Computed values

[DFT-r2SCAN] MgNi2FeN in P4/mmm: density = 6.295 g/cm³, mean distance to the nearest neighbour = 2.060 Å, lattice constant a = 3.856 Å, lattice constant c = 3.753 Å, mean distance from the Mg site to its 12 nearest neighbours = 2.702 Å
[BEEF-vdW] PbSnLa2O2 in P4mm: energy of mixing from LaSnO and LaPbO in the P4/nmm structure = 2.589 meV/atom
[PET-OMAD-S (machine-learned potential)] CuLaO3 in R-3c, (10-10) plane strained biaxially by -1.5%, remaining dimensions unchanged (remark: without LO-TO splitting): highest zone-center phonon = 577 cm-1
[AM05] ZnSnAsSb in I212121 (remark: doubtful: it includes the strain energy of another functional's geometry): formation energy = -0.07 eV/atom
[AM05] LuO3 in Cmcm, (001) in-plane biaxial strain of -1%: density of states within about 0.2 eV of the Fermi level = 1.082 states/eV per atom
[TM] Zr2S2SeTe in P3m1 (remark: doubtful: it includes the strain energy of another functional's geometry): formation energy = -1.41 eV/atom
[PBEsol+DMFT] AlRu2Nb in Fm-3m, +0.8% [001] uniaxial strain: largest lasting moment of a d shell in the paramagnet = 0.056 μB, largest instantaneous moment of a d shell = 1.649 μB
[DFT-PBEsol] Ga4Pt3Sr in P4/mmm: lowest optical phonon at the zone centre (negative if imaginary) = 57.30 cm⁻¹, resistivity from phonons at 300 K (in the basal plane) = 16.00 μΩ cm, resistivity from phonons at 300 K (along c) = 31.09 μΩ cm, electron-phonon coupling constant λ = 0.544, electrons' mean free path at 300 K = 6.513 nm